Calculated properties

PBEsol on HSE06 geometries gives Tc on the Zr site (Tc_Zr) in monoclinic zirconia (P2_1/c, No. 14) (charge +2, spin 1/2, about C1 symmetry, nucleus: O with 1 Tc at 1.86 Å and 2 Zr at 2.26 to 2.29 Å, 1.86 Å from the atom with the most spin) an isotropic ¹⁷O hyperfine coupling a of -1.02 MHz, an axial ¹⁷O hyperfine coupling b (A∥ = a + 2b) of -12.0 MHz, a quadrupole coupling eQVzz/h of ¹⁷O of -4.24 MHz and a net spin on the atom (in its Voronoi cell) of 0.066 electrons.
PBEsol on HSE06 geometries predicts that a defect pair of the H interstitial and F on the O site (H_i–F_O) in hafnium oxide (HfO2) (Pca2_1, No. 29) (charge -1, spin 1/2, on the O site with 3 Hf at a mean 2.10 Å, about C1 symmetry, nucleus: O with 4 Hf at 2.10 to 2.24 Å, 3.93 Å from the atom with the most spin) (remark: this charge is never the stable one; the electron may be partly the host's own) has an isotropic ¹⁷O hyperfine coupling a of -9.59 MHz, an axial ¹⁷O hyperfine coupling b (A∥ = a + 2b) of -3.42 MHz, a quadrupole coupling eQVzz/h of ¹⁷O of -1.43 MHz and a net spin on the atom (in its Voronoi cell) of 0.058 electrons.
HSE predicts that a defect pair of N on the O site and Hf on the Al site (N_O–Hf_Al) in alpha-alumina (charge +1, spin 1/2, about C1 symmetry, nucleus: O with 4 Al at 1.86 to 1.98 Å, 2.66 Å from the atom with the most spin) has an isotropic ¹⁷O hyperfine coupling a of -3.54 MHz, an axial ¹⁷O hyperfine coupling b (A∥ = a + 2b) of -3.59 MHz, a quadrupole coupling eQVzz/h of ¹⁷O of 2.50 MHz, a field-gradient asymmetry η of 0.45, a net spin on the atom (in its Voronoi cell) of 0.018 electrons and a net s spin on the atom (in its PAW sphere) of 0.001 electrons.
DD-PBE0 on HSE06 geometries gives a defect pair of a vacant O site and Ti on the Mg site (Va_O–Ti_Mg) in rock salt magnesium oxide (charge +1, spin 1/2, about C2v symmetry, nucleus: O with 1 Ti at 2.01 Å and 5 Mg at 2.14 to 2.22 Å, 2.01 Å from the atom with the most spin, mean of 2 alike) an isotropic ¹⁷O hyperfine coupling a of 3.51 MHz, an axial ¹⁷O hyperfine coupling b (A∥ = a + 2b) of -0.41 MHz, a quadrupole coupling eQVzz/h of ¹⁷O of -0.41 MHz and a net spin on the atom (in its Voronoi cell) of -0.005 electrons.
HSE predicts that Zr on Si's site next to interstitial K in α-quartz SiO2 (P3221) (charge 0, spin 1/2, about C1 symmetry, nucleus: O with 1 Si at 1.58 Å, 1 Zr at 2.03 Å and 1 K at 2.65 Å, 2.03 Å from the atom with the most spin) (remark: this charge is never the stable one) has an isotropic ¹⁷O hyperfine coupling a of -3.51 MHz, an axial ¹⁷O hyperfine coupling b (A∥ = a + 2b) of -3.22 MHz, a quadrupole coupling eQVzz/h of ¹⁷O of -2.86 MHz, a field-gradient asymmetry η of 0.54, a net spin on the atom (in its Voronoi cell) of 0.052 electrons and a net p spin on the atom (in its PAW sphere) of 0.009 electrons.
DD-PBE0 on HSE06 geometries gives vanadium on the Ga site in monoclinic gallium oxide (charge +1, spin 1/2, on the Ga site with 6 O at a mean 2.00 Å, about Cs symmetry, nucleus: O with 2 Ga at 1.87 to 2.01 Å and 1 V at 1.88 Å, 1.88 Å from the atom with the most spin, mean of 2 alike) an isotropic ¹⁷O hyperfine coupling a of 5.33 MHz, an axial ¹⁷O hyperfine coupling b (A∥ = a + 2b) of -5.06 MHz, a quadrupole coupling eQVzz/h of ¹⁷O of 3.02 MHz and a net spin on the atom (in its Voronoi cell) of 0.004 electrons.
DD-PBE0 on HSE06 geometries gives N on O's site next to Y on Ti's site in anatase TiO2 (I41/amd) (charge +1, spin 1/2, about Cs symmetry, nucleus: O with 3 Ti at 1.91 to 1.99 Å, 2.7 Å from the atom with the most spin, mean of 2 alike) an isotropic ¹⁷O hyperfine coupling a of -4.62 MHz, an axial ¹⁷O hyperfine coupling b (A∥ = a + 2b) of -2.87 MHz and a net spin on the atom (in its Voronoi cell) of 0.017 electrons.
HSE predicts that a defect pair of the H interstitial and Ga on the Hf site (H_i–Ga_Hf) in ordered Hf0.5Zr0.5O2 (Pc, No. 7) (polar orthorhombic phase, Hf and Zr in alternate (001) planes, charge +1, spin 1/2, about C1 symmetry, nucleus: O with 1 Hf at 2.02 Å, 1 Zr at 2.14 Å and 1 O at 2.27 Å, with the most spin) (remark: a lower, rearranged state exists) has an isotropic ¹⁷O hyperfine coupling a of -44.9 MHz, an axial ¹⁷O hyperfine coupling b (A∥ = a + 2b) of -92.2 MHz, a quadrupole coupling eQVzz/h of ¹⁷O of -9.92 MHz, a field-gradient asymmetry η of 0.28, a net spin on the atom (in its Voronoi cell) of 0.582 electrons and a net s spin on the atom (in its PAW sphere) of 0.010 electrons.